Computed values

BiGa₇Rh₈F₄₈ [R3̄]; r2SCAN0; calculated E_gap 4.91 eV